1. a free-standing (101) film of 6 cation layers cut from tetragonal (P42/nmc) HfO2, indexed on a 3.6 × 3.6 × 5.2 Å cell, bare, doped with 2 Al for Hf and 1 O vacancy per 45 Å² cell, dopants in the second cation layer: one-shot HSE06 on r2SCAN+rVV10 orbitals and geometries (remark: not checked against measurements; the doped film is only metastable) Al solution energy referenced to α-Al2O3 and m-HfO₂ 0.459 eV per Al
2. m-ZrO₂ (1̄11) slab in vacuum (P21/c, 6 cation layers), bare, doped with 1 Al for Zr and 1 interstitial H per 44 Å² cell, dopants in the second cation layer: r2SCAN on r2SCAN+rVV10 geometries (remark: not checked against measurements) solution energy (corundum and H₂O consumed, monoclinic ZrO₂ formed) 0.885 eV per Al, Δ(E_vac,near − E_vac,far) on doping (faces near to and far from the dopants) 0.16 eV